DFT results

| crystal | case | functional | remark | single stable charge state over the full range of E_F in the Ge gap [e] |
|---|---|---|---|---|
| interstitial O near the Ge(001)/Al2O3 interface | 0.1 Å into the amorphous Al2O3 from interface 2, the lower (001) face of Ge against Al2O3, bonded to 1 Al + 2 Ge at charge 0, bonded to 2 Ge at charge -2 | TASK | one site in one model; shallow levels aren't counted; the defect moves or rebonds away from this site | 0.00 |
| Ge_3≡Ge• + OH near the SiO2/Ge(001) interface | 1.0 Å deep in Ge, measured from interface 2 | HISS | one site in one model; shallow levels aren't counted; a lower structure may be missing; its depth differs with its charge | 0.00 |
| complex of F with a Ge dangling bond (three Ge neighbors) in the vicinity of the Ge(001)/GeO2 interface | 0.8 Å deep in Ge, measured from interface 1 | HSE06 | one site in one model; shallow levels aren't counted; a lower structure may be missing | 0.00 |
| interstitial O near the Ge(001)/HfO2 interface | 5.9 Å into the amorphous HfO2 from interface 1, the upper (001) face of Ge against HfO2, bonded to 3 Hf + 1 O at charge 0, bonded to 3 Hf at charge -2 | r²SCAN | one site in one model; shallow levels aren't counted; includes a wider rearrangement of the stack; the defect moves or rebonds away from this site; its depth differs with its charge | -2 |